ordered MgSb0.5As1.5 (No. 36), at 1.5 GPa by DFT (PBEsol) => volume per atom 26.7 Å^3/atom
MgInAlTe4 (No. 82) by r2SCAN meta-GGA => hole effective mass m_h* harmonically averaged over directions 0.356 m_e, G_VRH 15.59 GPa, aggregate Young's modulus Y (VRH) 39.31 GPa, second-order elastic constant C11 39.74 GPa, second-order elastic constant C12 20.74 GPa
Sb2O5 (No. 65) by r2SCAN meta-GGA => crystallographic density D_x 5.663 g cm⁻³, mean nearest-neighbour distance 1.931 Å, cell parameter a 3.906 Å, cell parameter along the b axis 12.80 Å, length of lattice vector c 3.793 Å, shortest distance between antimony and a neighbouring atom 1.896 Å [experiment: Sb2O5 (C2/c): density = 6.7 g/cm³]
IrAsO2F6 (No. 65) by HSE06+D3 => magnetization M 0.20 μB/atom
W2C (No. 62) by AM05 => density of states N(E) averaged over approximately E_F ± 0.4 eV 0.458 states/eV per atom
Ti4Mn3Fe (I4/mmm), I4/mmm order with 42% unlike pairs by MACE-MPA-0 (machine-learned potential) => ΔH_f -0.34 eV atom⁻¹
MoPt (Pmma) by mBEEF => density of states N(E) averaged over approximately E_F ± 0.2 eV 0.620 states/eV per atom, Fermi-surface average of v_F 4.122 10⁵ m/s
AuAlS2 (No. 160) by LAK => m_e* 0.21 m_e